Simulation summary

transition-state theory on rev-vdW-DF2//r2SCAN+rVV10 gives the reaction SiCl4(g) → SiCl3* + Cl* (dissociative adsorption) at two top atoms that surface each other across a trough (bare Si and bare Si) on hydrogen-passivated silicon (110) surface outside the reaction site (1.25 nm² cell) (remark: r2SCAN+rVV10 missed its lab check on barriers) a common logarithm of the barrier-crossing frequency per free site, in s⁻¹, from the gas at 1 Torr and 400 °C of 0.9, a common logarithm of the barrier-crossing frequency per free site, in s⁻¹, from the gas at 1 Torr and 600 °C of 1.2, a common logarithm of the barrier-crossing frequency per free site, in s⁻¹, from the gas at 1 Torr and 800 °C of 1.5, a common logarithm of the barrier-crossing frequency per free site, in s⁻¹, from the gas at 1 Torr and 1000 °C of 1.7, a log10 of the surface reaction rate constant in s⁻¹, starting from the adsorbed state, at 400 °C of 9.6 and a log10 of the surface reaction rate constant in s⁻¹, starting from the adsorbed state, at 600 °C of 10.3.

transition-state theory on HSE06-D3(BJ)//r2SCAN+rVV10 gives the reaction O-AlMe(OiPr)* + H → O-AlMe* + iPrOH (ligand's removal by a hydrogen atom; following O-H* + AlMe2(OiPr) → O-AlMe(OiPr)* + CH4; the grafted Al is bonded to one O and one OH of the surface) on α-cristobalite SiO2(101) surface with a single-silanol density of 4.9 nm⁻² (1.63 nm² cell) (remark: not checked against measurements; the products lie above the transition state) a common logarithm of the barrier-crossing frequency per free site, in s⁻¹, from the gas at 1 Torr and 100 °C of -8.5, a common logarithm of the barrier-crossing frequency per free site, in s⁻¹, from the gas at 1 Torr and 200 °C of -5.6, a common logarithm of the barrier-crossing frequency per free site, in s⁻¹, from the gas at 1 Torr and 300 °C of -3.7 and a common logarithm of the barrier-crossing frequency per free site, in s⁻¹, from the gas at 1 Torr and 400 °C of -2.4.